dried amorphous SiO2, with strained, exposed Si and 1.4 free OH per nm², C atom (bonded to H and 2 C; one of 5 alike) of intact adsorbed benzaldehyde, coverage 0.69 per nm²; r2SCAN on r2SCAN+rVV10 geometries (remark: one small patch, and a learned potential made the glass; the surface is metastable, as it has a lower form; at best metastable, as a reacted form is lower; less sure, as electrons probably drifted into a level that the hole pulls down); C Bader charge (core-hole state, incl. hole charge) -1.21 e; adsorbate's uptake of Bader electrons in response to core ionisation (overstates the charge transfer) 0.13